- tetragonal AgMnOSe (P4/nmm, No. 129): r2SCAN second-order elastic constant C11 115 GPa, second-order elastic constant C12 82.3 GPa, second-order elastic constant C13 51.1 GPa, second-order elastic constant C33 89.9 GPa, second-order elastic constant C44 13.1 GPa, second-order elastic constant C66 52.5 GPa
- MgIrIn (P42/mmc): r2SCAN second-order elastic constant C11 206 GPa, second-order elastic constant C12 45.5 GPa, second-order elastic constant C13 62.7 GPa, second-order elastic constant C33 264 GPa, second-order elastic constant C44 54.8 GPa, second-order elastic constant C66 31.0 GPa